Relaxed structures from a DFT study of a free-standing (111) film of 5 cation layers cut from polar orthorhombic (Pca21) HfO2; polar axis c, with 3 HCl taken up on each face per 45 Å² cell

They can include metastable forms, forms that only their symmetry keeps from distorting, and reference structures, such as a clean host or a free molecule. Many lattices were held, and may come from another functional. Learned potentials proposed many of the starting structures, and made any amorphous part.

A film (6 Cl, 6 H, 20 Hf and 40 O atoms), relaxed in r2SCAN+rVV10:
72
Lattice="7.1084 0 0 3.5377 6.319 0 0 0 31.3" pbc="T T F"
H 3.318 1.839 6.985
Cl 1.906 2.08 7.002
Cl 5.022 1.459 7.081
Cl 6.352 4.674 7.475
H 8.793 5.605 7.871
H 4.849 5.921 8.16
O 8.858 5.511 8.834
O 4.356 6.287 8.926
O 3.585 2.708 9.318
O 6.904 2.441 9.565
Hf 5.173 1.381 9.688
Hf 1.811 1.69 9.695
Hf 7.104 4.519 9.827
Hf 3.4 4.709 10.074
O 3.376 0.269 10.261
O 8.812 3.638 10.565
O 5.266 4.408 10.625
O 6.258 0.113 10.974
O 1.559 1.381 11.707
O 4.653 2.028 11.672
O 7.21 4.619 12.08
O 3.373 4.438 12.381
Hf 3.482 0.449 12.502
Hf 5.387 3.684 12.66
Hf 8.763 3.299 12.752
Hf 7.097 0.266 12.862
O 6.922 2.286 13.335
O 5.373 5.736 13.402
O 5.143 0.096 13.567
O 2.898 2.019 13.795
O 8.25 3.997 14.616
O 5.078 3.477 14.68
O 7.163 0.221 15.001
Hf 6.988 2.457 15.517
Hf 8.855 5.687 15.641
O 3.347 0.109 15.651
Hf 5.18 5.356 15.731
Hf 3.531 2.236 15.795
O 5.39 1.437 16.327
O 3.312 4.257 16.331
O 1.563 2.035 16.468
O 6.455 4.012 16.756
O 4.623 5.989 17.605
O 8.649 5.524 17.676
O 3.6 2.174 17.95
Hf 3.403 4.458 18.492
Hf 1.756 1.375 18.624
O 6.883 2.058 18.597
Hf 5.179 1.023 18.712
Hf 7.058 4.192 18.721
O 8.887 3.428 19.117
O 6.768 6.198 19.226
O 5.098 3.908 19.421
O 9.994 5.984 19.825
O 4.547 1.559 20.574
O 1.682 1.331 20.72
O 7.17 4.183 20.917
Hf 3.303 0.01 21.313
Hf 5.21 3.291 21.51
O 3.208 3.88 21.614
Hf 10.529 6.25 21.823
Hf 8.553 3.03 21.947
O 5.203 5.355 21.876
O 6.704 1.924 22.084
O 8.544 5.828 22.391
Cl 2.878 1.347 23.392
H 8.513 5.723 23.36
O 5.072 3.365 23.687
H 5.939 3.296 24.141
H 4.596 4.153 24.051
Cl 8.003 3.661 24.268
Cl 3.587 5.969 24.315

A film (6 Cl, 6 H, 20 Hf and 40 O atoms), relaxed in r2SCAN+rVV10:
72
Lattice="7.1084 0 0 3.5377 6.319 0 0 0 31.4" pbc="T T F"
Cl 1.99 1.818 7.002
H 3.333 1.596 7.07
Cl 5.182 1.21 7.427
Cl 6.313 4.632 7.557
H 8.956 5.516 7.977
H 4.947 5.798 8.33
O 8.977 4.927 8.752
O 4.442 6.203 9.082
O 3.515 2.732 9.332
O 7.061 2.439 9.561
Hf 1.841 1.659 9.757
Hf 5.197 1.757 9.943
Hf 7.22 4.532 9.879
Hf 3.407 4.705 10.154
O 3.501 0.279 10.31
O 5.313 4.05 10.563
O 8.852 3.605 10.764
O 6.234 0.168 10.997
O 1.586 1.321 11.783
O 4.576 2.059 11.895
O 7.18 4.651 12.138
O 3.419 4.485 12.446
Hf 3.477 0.429 12.583
Hf 8.779 3.29 12.846
Hf 5.406 3.731 12.777
Hf 7.085 0.276 12.92
O 6.933 2.307 13.386
O 5.374 5.742 13.512
O 5.15 0.094 13.648
O 2.855 2.022 13.911
O 8.223 4.023 14.696
O 5.082 3.47 14.773
O 7.167 0.246 15.076
Hf 6.993 2.464 15.597
O 3.349 0.119 15.749
Hf 8.861 5.701 15.724
Hf 5.179 5.367 15.822
Hf 3.532 2.241 15.889
O 5.396 1.443 16.421
O 3.312 4.271 16.406
O 1.56 2.058 16.566
O 6.446 4.016 16.845
O 4.615 6.006 17.687
O 8.649 5.528 17.759
O 3.6 2.19 18.039
Hf 3.4 4.469 18.577
Hf 1.754 1.388 18.712
O 6.881 2.07 18.694
Hf 5.179 1.03 18.795
Hf 7.058 4.202 18.806
O 8.887 3.439 19.21
O 6.767 6.21 19.306
O 5.097 3.928 19.507
O 9.992 5.994 19.909
O 4.546 1.572 20.655
O 1.681 1.34 20.805
O 7.17 4.198 21.003
Hf 3.304 0.022 21.395
Hf 5.209 3.304 21.594
O 3.208 3.894 21.698
Hf 10.53 6.263 21.908
Hf 8.553 3.043 22.028
O 5.204 5.367 21.961
O 6.704 1.937 22.167
O 8.545 5.845 22.474
H 8.512 5.735 23.442
Cl 2.878 1.36 23.474
O 5.072 3.377 23.771
H 4.597 4.165 24.135
H 5.94 3.309 24.223
Cl 8.004 3.676 24.349
Cl 3.589 5.981 24.398

A film (6 Cl, 6 H, 20 Hf and 40 O atoms), relaxed in r2SCAN+rVV10:
72
Lattice="7.1084 0 0 3.5377 6.319 0 0 0 31.2" pbc="T T F"
Cl 1.591 2.199 7.019
H 6.519 2.001 7.118
H 5.083 2.587 7.151
O 5.592 1.791 7.374
Cl 5.54 4.719 7.673
H 0.65 0.365 7.865
Cl 8.649 5.376 7.935
O 0.428 0.371 8.811
O 3.718 2.706 9.054
Hf 1.889 1.839 9.547
Hf 5.305 1.396 9.59
Hf 3.535 4.732 9.563
O 6.869 2.634 9.731
Hf 7.076 4.616 9.845
O 3.392 0.361 10.078
O 8.984 3.765 10.357
O 5.151 4.671 10.629
O 9.72 6.263 10.787
O 1.565 1.437 11.54
O 4.674 2.084 11.502
O 7.226 4.636 11.919
Hf 3.483 0.507 12.385
Hf 8.783 3.337 12.638
Hf 5.356 3.712 12.579
O 3.358 4.454 12.601
Hf 7.099 0.241 12.686
O 6.919 2.292 13.19
O 5.421 5.776 13.272
O 5.135 0.152 13.425
O 2.897 2.018 13.673
O 8.211 4.023 14.478
O 5.108 3.482 14.577
O 7.177 0.237 14.84
Hf 6.996 2.457 15.368
O 3.364 0.122 15.537
Hf 8.876 5.698 15.5
Hf 5.194 5.378 15.605
Hf 3.547 2.243 15.679
O 5.409 1.438 16.204
O 3.318 4.272 16.186
O 1.575 2.05 16.332
O 6.455 4.017 16.631
O 8.662 5.53 17.535
O 4.622 6.008 17.468
O 3.613 2.191 17.819
Hf 3.411 4.469 18.356
Hf 1.765 1.39 18.495
O 6.892 2.068 18.477
Hf 5.192 1.028 18.576
Hf 7.065 4.202 18.584
O 8.897 3.439 18.983
O 6.778 6.21 19.087
O 5.106 3.928 19.29
O 10 5.991 19.692
O 4.556 1.57 20.437
O 1.693 1.342 20.586
O 7.18 4.195 20.785
Hf 3.313 0.02 21.176
Hf 5.219 3.302 21.375
O 3.216 3.89 21.482
O 5.211 5.367 21.742
Hf 10.537 6.26 21.691
Hf 8.561 3.042 21.816
O 6.713 1.934 21.95
O 8.552 5.838 22.258
H 8.519 5.736 23.227
Cl 2.889 1.356 23.258
O 5.083 3.377 23.553
H 4.608 4.165 23.918
H 5.95 3.308 24.007
Cl 8.013 3.671 24.138
Cl 3.596 5.981 24.181

A film (6 Cl, 6 H, 20 Hf and 40 O atoms), relaxed in r2SCAN+rVV10:
72
Lattice="7.1084 0 0 3.5377 6.319 0 0 0 32" pbc="T T F"
Cl 3.825 4.453 7.017
H 2.551 2.808 7.205
H 8.118 2.715 7.288
Cl 7.05 4.561 7.43
O 1.824 2.235 7.549
H 1.92 0.035 8.029
Cl 5.772 0.508 8.083
O 1.821 0.004 8.996
O 3.825 2.718 9.332
Hf 3.707 4.903 9.442
Hf 2.014 2.012 9.795
O 7.188 2.667 9.779
Hf 7.106 4.802 9.87
O 9.04 4.228 9.961
Hf 5.441 1.8 10.14
O 3.83 0.385 10.633
O 5.28 4.223 10.615
O 6.853 0.191 10.862
O 2.135 2.055 11.785
O 7.326 4.468 12.136
O 5.243 1.942 12.168
Hf 3.583 0.621 12.699
O 3.503 4.468 12.731
Hf 7.003 0.295 12.891
Hf 5.469 3.899 12.856
O 5.393 6.026 13.066
Hf 8.889 3.549 13.164
O 7.292 2.195 13.71
O 8.711 6.032 13.672
O 3.226 2.11 14.08
O 5.621 3.917 14.844
O 8.652 3.796 15.208
O 3.665 6.294 15.215
Hf 7.039 2.446 15.754
O 6.956 6.307 15.802
Hf 8.925 5.721 15.91
Hf 3.345 2.127 16.09
O 5.315 1.541 16.196
Hf 5.232 5.402 16.247
O 1.497 1.549 16.784
O 3.624 4.049 16.794
O 6.654 3.933 17.156
O 9.048 5.739 17.92
O 3.559 1.813 18.328
O 4.983 5.651 18.292
Hf 3.382 4.299 18.837
O 6.878 1.823 18.932
Hf 1.73 1.234 19.109
Hf 6.802 3.95 19.143
Hf 5.151 0.908 19.301
O 8.768 3.38 19.267
O 7.031 5.905 19.833
O 4.945 3.377 19.863
O 10.138 5.794 20.214
O 1.882 1.338 21.138
O 4.906 1.144 21.368
O 6.992 3.624 21.385
Hf 6.831 6.049 21.86
O 3.231 3.621 22.038
Hf 5.165 3.047 22.13
O 5.083 5.182 22.219
Hf 10.257 5.837 22.205
Hf 8.565 2.945 22.558
O 8.447 5.13 22.668
O 6.915 1.526 23.005
Cl 2.961 1.021 23.918
H 6.816 1.494 23.972
O 3.341 5.611 24.45
Cl 5.222 3.287 24.569
H 4.155 5.131 24.71
H 9.723 5.039 24.795
Cl 8.447 3.397 24.983
